Computed values

r2SCAN meta-GGA gives cubic TaC [Fm-3m] (shear plane (110), shear direction [1-10], remaining stresses zero) (remark: past the first instability in r2SCAN) a bond distance r_Ta–C (bond with the largest elongation, shear strain 24.5%) of 2.617 angstrom.